{"formula": "Ba2MgF6", "sg": "P-3m1, trigonal", "xc": "r2SCAN shifted to the HSE06 gap", "n(0)": 1.55, "electronic dielectric constant": 2.39, "real refractive index (589 nm)": 1.55, "optical birefringence (λ → ∞)": 0.000, "Δn(589 nm)": 0.000, "Abbe's number": 98}
{"formula": "Cs2RbPtO2", "sg": "Pnnm, orthorhombic", "xc": "r2SCAN+rVV10 shifted to the HSE06 gap", "n(0)": 2.03, "electronic dielectric constant": 4.14, "real refractive index (589 nm)": 1.89, "optical birefringence (λ → ∞)": 0.070, "Δn(589 nm)": 0.081, "direct-transition absorption onset at α = 1 × 10⁴ cm⁻¹ [eV]": 1.68}
{"formula": "Na3SbTe3", "sg": "P2_13, cubic", "xc": "r2SCAN+rVV10 shifted to the HSE06 gap", "n(0)": 2.77, "electronic dielectric constant": 7.66, "real refractive index (589 nm)": 4.23, "direct-transition absorption onset at α = 1 × 10⁴ cm⁻¹ [eV]": 2.12, "computed optical absorption onset relative to E_g [eV]": 0.05, "direct-transition absorption onset at α = 10 × 10⁴ cm⁻¹ [eV]": 2.14}
{"formula": "PbZnBP2O9", "sg": "P-1, triclinic", "xc": "r2SCAN shifted to the HSE06 gap", "n(0)": 1.77, "electronic dielectric constant": 3.14, "real refractive index (589 nm)": 1.82, "optical birefringence (λ → ∞)": 0.067, "Δn(589 nm)": 0.113, "direct-transition absorption onset at α = 1 × 10⁴ cm⁻¹ [eV]": 2.70}
{"formula": "RbKFe4S6", "sg": "Amm2, orthorhombic", "xc": "r2SCAN shifted to the HSE06 gap", "n(0)": 2.41, "electronic dielectric constant": 5.80, "real refractive index (589 nm)": 2.74, "optical birefringence (λ → ∞)": 0.432, "Δn(589 nm)": 0.620, "direct-transition absorption onset at α = 1 × 10⁴ cm⁻¹ [eV]": 2.50}
{"formula": "CsBiSeS", "sg": "R3m", "xc": "r2SCAN+rVV10 shifted to the HSE06 gap", "n(0)": 2.83, "electronic dielectric constant": 8.01, "real refractive index (589 nm)": 3.24, "optical birefringence (λ → ∞)": 0.193, "Δn(589 nm)": 0.321, "direct-transition absorption onset at α = 1 × 10⁴ cm⁻¹ [eV]": 2.46}
{"formula": "Li6FeN4", "sg": "P4_2/nmc, tetragonal", "xc": "r2SCAN shifted to the HSE06 gap", "n(0)": 2.50, "electronic dielectric constant": 6.27, "real refractive index (589 nm)": 2.84, "optical birefringence (λ → ∞)": 0.294, "Δn(589 nm)": 0.472, "direct-transition absorption onset at α = 1 × 10⁴ cm⁻¹ [eV]": 2.46}
{"formula": "KBiMgBr6", "sg": "P312", "xc": "r2SCAN+rVV10 shifted to the HSE06 gap", "n(0)": 1.96, "electronic dielectric constant": 3.83, "real refractive index (589 nm)": 2.04, "optical birefringence (λ → ∞)": 0.052, "Δn(589 nm)": 0.062, "Abbe's number": 17}
{"formula": "Rb3Y2US6", "sg": "C2/m", "xc": "r2SCAN+rVV10 shifted to the HSE06 gap", "n(0)": 2.39, "electronic dielectric constant": 5.72, "real refractive index (589 nm)": 2.01, "optical birefringence (λ → ∞)": 0.339, "Δn(589 nm)": 0.127, "direct-transition absorption onset at α = 1 × 10⁴ cm⁻¹ [eV]": 1.02}
{"formula": "CsTi2Br7", "sg": "P21/m", "xc": "r2SCAN+U+rVV10 shifted to the HSE06 gap", "n(0)": 1.98, "electronic dielectric constant": 3.91, "real refractive index (589 nm)": 2.06, "optical birefringence (λ → ∞)": 0.111, "Δn(589 nm)": 0.145, "direct-transition absorption onset at α = 1 × 10⁴ cm⁻¹ [eV]": 2.72}
{"formula": "CsGaUBr6", "sg": "P-31c, trigonal", "xc": "r2SCAN+U shifted to the HSE06 gap", "n(0)": 1.76, "electronic dielectric constant": 3.11, "real refractive index (589 nm)": 1.82, "optical birefringence (λ → ∞)": 0.056, "Δn(589 nm)": 0.081, "direct-transition absorption onset at α = 1 × 10⁴ cm⁻¹ [eV]": 2.65}
{"formula": "NaYSiO4", "sg": "Pnma, orthorhombic", "expt.": "NaYSiO4 (hexagonal): refractive index = 1.804 (at 589 nm, along c)", "xc": "r2SCAN shifted to the HSE06 gap", "n(0)": 1.66, "electronic dielectric constant": 2.77, "real refractive index (589 nm)": 1.68, "optical birefringence (λ → ∞)": 0.030, "Δn(589 nm)": 0.033, "Abbe's number": 60}
{"formula": "Cs3Pb2P7O21", "sg": "P-1", "xc": "r2SCAN shifted to the HSE06 gap+SOC", "n(0)": 1.66, "electronic dielectric constant": 2.75, "real refractive index (589 nm)": 1.68, "optical birefringence (λ → ∞)": 0.015, "Δn(589 nm)": 0.016, "Abbe's number": 49}
{"formula": "C10H9N3O2", "sg": "P-1, triclinic", "xc": "r2SCAN+rVV10 shifted to the HSE06 gap", "n(0)": 1.87, "electronic dielectric constant": 3.50, "real refractive index (589 nm)": 1.98, "optical birefringence (λ → ∞)": 0.596, "Δn(589 nm)": 0.763, "direct-transition absorption onset at α = 1 × 10⁴ cm⁻¹ [eV]": 2.71}
{"formula": "V4OF11", "sg": "C2", "xc": "r2SCAN+U shifted to the HSE06 gap", "n(0)": 1.85, "electronic dielectric constant": 3.41, "real refractive index (589 nm)": 2.14, "optical birefringence (λ → ∞)": 0.515, "Δn(589 nm)": 0.946, "direct-transition absorption onset at α = 1 × 10⁴ cm⁻¹ [eV]": 2.25}
{"formula": "La3ONS2", "sg": "C2/m", "xc": "r2SCAN shifted to the HSE06 gap", "n(0)": 2.32, "electronic dielectric constant": 5.39, "real refractive index (589 nm)": 2.44, "optical birefringence (λ → ∞)": 0.019, "Δn(589 nm)": 0.014, "Abbe's number": 15}
{"formula": "BaPtWO6", "sg": "P312, trigonal", "xc": "r2SCAN shifted to the HSE06 gap", "n(0)": 2.16, "electronic dielectric constant": 4.66, "real refractive index (589 nm)": 2.25, "optical birefringence (λ → ∞)": 0.216, "Δn(589 nm)": 0.259, "Abbe's number": 16}
{"formula": "Ac2ZnMnO6", "sg": "C2/m, monoclinic", "xc": "r2SCAN+U shifted to the HSE06 gap", "n(0)": 2.28, "electronic dielectric constant": 5.21, "real refractive index (589 nm)": 2.38, "optical birefringence (λ → ∞)": 0.014, "Δn(589 nm)": 0.016, "Abbe's number": 17}
{"formula": "Cs3RbMo2O8", "sg": "P-3m1, trigonal", "xc": "r2SCAN shifted to the HSE06 gap", "n(0)": 1.75, "electronic dielectric constant": 3.05, "real refractive index (589 nm)": 1.77, "optical birefringence (λ → ∞)": 0.028, "Δn(589 nm)": 0.030, "Abbe's number": 38}
{"formula": "weberite-type Nd3NbO7", "sg": "Cmcm, orthorhombic", "xc": "r2SCAN shifted to the HSE06 gap", "n(0)": 2.10, "electronic dielectric constant": 4.39, "real refractive index (589 nm)": 2.15, "optical birefringence (λ → ∞)": 0.032, "Δn(589 nm)": 0.037, "Abbe's number": 30}
{"formula": "Rb2MnFeBr6", "sg": "C2/m, monoclinic", "xc": "r2SCAN+U+rVV10 shifted to the HSE06 gap", "n(0)": 1.89, "electronic dielectric constant": 3.56, "real refractive index (589 nm)": 1.94, "optical birefringence (λ → ∞)": 0.021, "Δn(589 nm)": 0.026, "Abbe's number": 23}
{"formula": "Ba3PN", "sg": "Pmc21", "xc": "r2SCAN+rVV10 shifted to the HSE06 gap", "n(0)": 2.68, "electronic dielectric constant": 7.18, "real refractive index (589 nm)": 3.15, "optical birefringence (λ → ∞)": 0.033, "Δn(589 nm)": 0.078, "direct-transition absorption onset at α = 1 × 10⁴ cm⁻¹ [eV]": 1.81}
{"formula": "TlPt2S3", "sg": "P-3m1, trigonal", "xc": "r2SCAN shifted to the HSE06 gap", "n(0)": 3.42, "electronic dielectric constant": 11.7, "real refractive index (589 nm)": 4.25, "optical birefringence (λ → ∞)": 0.182, "Δn(589 nm)": 1.594, "direct-transition absorption onset at α = 1 × 10⁴ cm⁻¹ [eV]": 1.59}
{"formula": "C22H32CdN12O10", "sg": "P-1, triclinic", "xc": "r2SCAN+rVV10 shifted to the HSE06 gap", "n(0)": 1.75, "electronic dielectric constant": 3.06, "real refractive index (589 nm)": 1.79, "optical birefringence (λ → ∞)": 0.409, "Δn(589 nm)": 0.464, "Abbe's number": 22}
{"formula": "RbLiReBr6", "sg": "P-31c, trigonal", "xc": "r2SCAN+rVV10 shifted to the HSE06 gap", "n(0)": 1.89, "electronic dielectric constant": 3.58, "real refractive index (589 nm)": 1.97, "optical birefringence (λ → ∞)": 0.027, "Δn(589 nm)": 0.048, "Abbe's number": 13}
{"formula": "C2H6Te2", "sg": "C2/c, monoclinic", "xc": "r2SCAN+rVV10 shifted to the HSE06 gap", "n(0)": 2.31, "electronic dielectric constant": 5.33, "real refractive index (589 nm)": 3.01, "optical birefringence (λ → ∞)": 0.746, "Δn(589 nm)": 2.094, "direct-transition absorption onset at α = 1 × 10⁴ cm⁻¹ [eV]": 2.11}
{"formula": "RbZnNiCl6", "sg": "C2, monoclinic", "xc": "r2SCAN+U+rVV10 shifted to the HSE06 gap", "n(0)": 2.05, "electronic dielectric constant": 4.19, "real refractive index (589 nm)": 1.87, "optical birefringence (λ → ∞)": 0.528, "Δn(589 nm)": 0.727, "direct-transition absorption onset at α = 1 × 10⁴ cm⁻¹ [eV]": 1.50}
{"formula": "TiVI6", "sg": "P-31m", "xc": "r2SCAN+U+rVV10 shifted to the HSE06 gap", "n(0)": 2.61, "electronic dielectric constant": 6.82, "real refractive index (589 nm)": 2.91, "optical birefringence (λ → ∞)": 0.458, "Δn(589 nm)": 0.646, "direct-transition absorption onset at α = 1 × 10⁴ cm⁻¹ [eV]": 1.42}
{"formula": "KSrSb", "sg": "P4/nmm, tetragonal", "xc": "r2SCAN+rVV10 shifted to the HSE06 gap", "n(0)": 2.45, "electronic dielectric constant": 6.00, "real refractive index (589 nm)": 3.07, "optical birefringence (λ → ∞)": 0.038, "Δn(589 nm)": 0.014, "direct-transition absorption onset at α = 1 × 10⁴ cm⁻¹ [eV]": 2.00}
{"formula": "Na14Al4O13", "sg": "P21/c", "xc": "r2SCAN shifted to the HSE06 gap", "n(0)": 1.56, "electronic dielectric constant": 2.43, "real refractive index (589 nm)": 1.58, "optical birefringence (λ → ∞)": 0.016, "Δn(589 nm)": 0.018, "Abbe's number": 33}
{"formula": "Tb(HCO2)3", "sg": "R3m, rhombohedral", "xc": "r2SCAN shifted to the HSE06 gap", "n(0)": 1.71, "electronic dielectric constant": 2.92, "real refractive index (589 nm)": 1.73, "optical birefringence (λ → ∞)": 0.021, "Δn(589 nm)": 0.025, "Abbe's number": 54}
{"formula": "CsRa2Ni2F9", "sg": "R3m, rhombohedral", "xc": "r2SCAN+U shifted to the HSE06 gap", "n(0)": 1.60, "electronic dielectric constant": 2.56, "real refractive index (589 nm)": 1.61, "optical birefringence (λ → ∞)": 0.006, "Δn(589 nm)": 0.006, "Abbe's number": 79}